DFT results

We ran r2SCAN on r2SCAN+rVV10 geometries on a surface Cu atom (bonded to 8 Cu, and to Al of the adsorbate; level with the adsorbate-free surface's top heavy atom; one of 3 alike) beside the adsorbed product of the step AlMe* → Al* + Me* (earlier: AlMe3 monomer dissociates at its bond to Me, then the fragment gives Me to the face) on bare Cu(111) (coverage 1.14 per nm²) (remark: the product may have lower forms) and found that its ground-state q_Bader(Cu) is -0.21 e, its Bader atomic charge q(Cu) in the core-hole final state, hole charge counted is 0.30 e and its range (max − min) of Cu 2p3/2 shifts over like atoms in the initial-state approximation is 0.06 eV.